First-principles data

[DFT-PBEsol] RbKS5 (space group Cm), at 1.5 GPa: static permittivity = 6.4